Computed values

MgAl2C2(0001) covered by LaInO3(110) was studied in r2SCAN+rVV10 with HSE06 band edges, where its VBM of LaInO3 relative to MgAl2C2 equals -2.64 eV and its CBM of LaInO3 relative to MgAl2C2 equals -0.82 eV. Pnma Sb2Se3(100) on F-43m AlP(100) was studied in r2SCAN+rVV10, where its work of separation equals 0.50 J m-2, its minimum distance across the interface d_min equals 2.54 Å and its interfacial dipole equals -0.32 eV. the Ir(110)/body-centered cubic W(110) interface was studied in r2SCAN+rVV10, where its work of separation equals 6.19 J m-2, its minimum distance across the interface d_min equals 2.53 Å and its contact potential difference equals 0.02 eV. Within r2SCAN with HSE06 band edges, YRh/ZnO(0001) (remark: this method failed its lab check) is found to have a φ_Bn of -0.63 eV and a φ_Bp of 3.13 eV. Within r2SCAN with HSE06's opening, an a-SiO2/mostly crystalline HfO2 interface with a 50/50 Al/Dy mixed-oxide layer at 3.6×10¹⁴ cations per cm² (remark: a learned potential made the glass; this method failed its lab check; 4f levels left out) is found to have a calculated slab band gap of 4.961 eV. ScP/ZnO(000-1) was studied in r2SCAN with HSE06 band edges (remark: this method failed its lab check), where its φ_Bn equals 0.80 eV and its φ_Bp equals 1.70 eV. an In2Se3-tet/GaGeTe heterobilayer was studied in r2SCAN+rVV10 with HSE06 band edges (remark: this method failed a lab check: barrier for holes), where its VBM of GaGeTe relative to In2Se3-tet equals 0.103 eV. Within HSE06 + SOC, the Al0.375Ga0.625N/Al0.1875Ga0.8125N heterojunction on GaN(0001) is found to have a CBM of Al0.1875Ga0.8125N relative to Al0.375Ga0.625N of -0.220 eV, a calculated band gap of Al0.375Ga0.625N of 3.881 eV and a calculated band gap of Al0.1875Ga0.8125N of 3.572 eV.